First-principles data

Calculations on TaPd2Cu [Pmmn] with DFT-r2SCAN yield a formation energy of -0.32 eV per atom.